Computed values

Formula & Symmetry & Case & Functional & Surface energy [J/m2] \\
\hline
ZnIn5O8 & F-43m & (111) surface & r2SCAN & 0.68 \\
CaRh3Ge7 & R-3c & (01-12) surface & r²SCAN+rVV10 & 1.41 \\